When Ta_{Sr} in cubic SrTiO3 is calculated with HSE06, the shortest Ta–O bond length, q = +3 is 1.96 Å and the displacement of Ta from the lattice site in charge state +3 is 0.61 Å.

We ran r²SCAN on Ta on Dy's site in Dy2O3 (space group Ia-3) (on the 24d site with 6 O neighbours at a mean 2.28 Å) and found that its shortest Ta–O bond length, q = +1 is 2.01 Å, its displacement of Ta from the lattice site in charge state +1 is 0.05 Å, its shortest Ta–O bond length, q = 0 is 1.98 Å, its displacement of Ta from the lattice site in charge state 0 is 0.54 Å, its shortest Ta–O bond length, q = -1 is 1.98 Å and its displacement of Ta from the lattice site in charge state -1 is 0.62 Å.

When Ta_{Hf} in ordered Hf0.5Zr0.5O2 (space group P-1) (alloy with ordered site occupancies) is calculated with DD-RSH-CAM, the shortest Ta–O bond length, q = -2 is 2.11 Å and the displacement of Ta from the lattice site in charge state -2 is 0.09 Å.

When Ta_{Hf} in m-HfO2 is calculated with DD-RSH-CAM, the shortest Ta–O bond length, q = +1 is 1.93 Å, the displacement of Ta from the lattice site in charge state +1 is 0.03 Å, the shortest Ta–O bond length, q = 0 is 2.01 Å, the displacement of Ta from the lattice site in charge state 0 is 0.03 Å, the shortest Ta–O bond length, q = -1 is 2.09 Å and the displacement of Ta from the lattice site in charge state -1 is 0.06 Å.

We ran DD-RSH-CAM on Ta_{i} in sinoite (Si2ON2) and found that its shortest Ta–O bond length, q = +4 is 2.05 Å, its shortest Ta–O bond length, q = +3 is 2.09 Å, its shortest Ta–O bond length, q = +2 is 2.22 Å, its shortest Ta–O bond length, q = +1 is 2.28 Å, its shortest Ta–N bond length, q = 0 is 2.27 Å and its shortest Ta–N bond length, q = -1 is 2.19 Å.

When Ta_{i} in β-Ga2O3 (space group C2/m) is calculated with DD-RSH-CAM (remark: this charge state isn't settled), the shortest Ta–O bond length, q = +5 is 1.96 Å and the shortest Ta–O bond length, q = +3 is 1.88 Å.

When Ta_{Ti} in tetragonal BaTiO3 (space group P4mm) is calculated with HSE06 (remark: the perfect host is probably unstable at 0 K), the shortest Ta–O bond length, q = +1 is 1.89 Å and the displacement of Ta from the lattice site in charge state +1 is 0.09 Å.

We ran r²SCAN on Ta_{In} in ZnInGaO4 (space group R3m) and found that its shortest Ta–O bond length, q = +2 is 2.00 Å and its displacement of Ta from the lattice site in charge state +2 is 0.05 Å.

When Ta_{i} in ceria (CeO2) is calculated with DD-RSH-CAM (remark: this charge state isn't settled), the shortest Ta–O bond length, q = +5 is 1.89 Å, the shortest Ta–O bond length, q = +3 is 2.20 Å and the shortest Ta–O bond length, q = +1 is 2.24 Å.

We ran HSE06 on Ta_{i} in Pb2ZrTiO6 (space group R3m) (remark: this charge state isn't settled) and found that its shortest Ta–O bond length, q = -1 is 2.11 Å.